DFT results

1. HfO₂/SiO₂ on s-Si₀.₅Ge₀.₅(001) (pseudomorphic to Si), Ge atom (bonded to 3 Si at 2.37 to 2.40 Å and 1 Ge at 2.40 Å; 6.1 Å from the defect's centre; 7.4 Å into the Si0.5Ge0.5 from the Si0.5Ge0.5/SiO2 interface at the channel's upper face) at interstitial H (charge -1; 7.2 Å into the Si0.5Ge0.5 from the Si0.5Ge0.5/SiO2 interface at the channel's upper face) in a stack: HSE06 ΔSCF (remark: atoms' shifts narrowly missed their lab check; one small model of the interface; the alloy is an ordered stand-in) core-level Ge 2p binding-energy shift (relative to the same atom without the defect) -0.19 eV